formula & space group & case & theory & remark & result \\
\hline
TiFeCo4Ge2 & I41/amd & - & phonons alone in PBEsol, with the spins held in order, at 300 K & relaxed again to a c axis 11% longer than its try's & phonon-limited resistivity at 300 K 93.50 μΩ cm; phonon-limited mean free path of electrons at 300 K 2.6 nm \\
scandium digermanide (ScGe2) & Cmcm & spin-orbit: if heavy & phonons alone in r2SCAN, at 300 K & - & phonon-limited resistivity at 300 K 19.28 μΩ cm; mean free path of electrons at 300 K in r2SCAN, with any correction for spin-orbit coupling 6.9 nm \\